- gaseous Ru(CO)4(py), name: tetracarbonyl(pyridine)ruthenium: binary-encounter-Bethe (BEB) theory on G0W0 levels//ωB97X-D3(BJ) (remark: not checked against measurements) total electron impact ionisation cross-section at 8 eV 0.187 Å², total electron impact ionisation cross-section at 10 eV 1.11 Å², total electron impact ionisation cross-section at 12 eV 2.43 Å², total electron impact ionisation cross-section at 15 eV 4.77 Å², total electron impact ionisation cross-section at 20 eV 10.9 Å², total electron impact ionisation cross-section at 30 eV 20.5 Å²
- wurtzite GaN, B–Cd defect pair (BGa–CdGa), charge 0, spin 1/2, about C1 symmetry, nucleus: Ga with 4 N at 1.93 to 2.03 Å, 2.03 Å from the atom with the most spin: HSE06 CQ(⁶⁹Ga) 22.4 MHz, nuclear quadrupole coupling asymmetry η 0.40, spin density integrated over the atom's Voronoi cell -0.007 electrons, s-projected spin magnetization within the atom's PAW sphere -0.005 electrons, p-projected spin magnetization within the atom's PAW sphere -0.009 electrons, d-orbital spin population in the atom's PAW sphere 0.007 electrons